Computed values

DFT-LDA predicts that CoNi4Al5 (P3m1) (at 8 GPa) has a calculated band gap of 0.00 eV.